At the DFT (PBEsol) level, Al1 Pd4 Zn1 Zr2 (P-3m1) shows a calculated band gap of 0.00 eV.